- CaRe2O8 (space group P-3m1), face: (0 0 1): a learned potential, on slabs that it relaxed and DFT didn't weighted surface energy ⟨γ⟩ from the Wulff construction (slabs optimised with an ML potential, not with DFT) 0.28 J/m², surface area share of the dominant form in the equilibrium morphology (slabs relaxed by ML potential, not DFT) 42 %, Wulff shape flatness (MLIP-relaxed slabs, no DFT relaxation) 2.31, elongation of the equilibrium crystal shape from slabs relaxed with a machine-learned potential rather than DFT 1, ECS sphericity from MLFF-relaxed slabs without DFT relaxation 0.80, relative area of the {001} form in the equilibrium morphology (slabs optimised with a machine-learning force field, not by DFT) 36.9 %
- InGeSe (space group R-3m), neutral In vacancy, In-rich: r²SCAN+rVV10 ΔEf 2.74 eV
- HfAu3 (space group Pmmn): DFT-r2SCAN density 17.79 g/cm³, energy above the convex hull of competing phases -13 meV atom⁻¹, Fermi-level density of states 0.41 per eV per atom
- CaGa2S4 (calcium thiogallate) (space group P21/c, no. 14), Zn-on-Ga substitution: r²SCAN, against HSE06's band edges distance of the deepest charge transition level from the closer band edge 0.93 eV, energy of the defect's acceptor level (E_VBM = 0) 0.93 eV, classical capture barrier 1.28 eV, acceptor PL peak energy 1.90 eV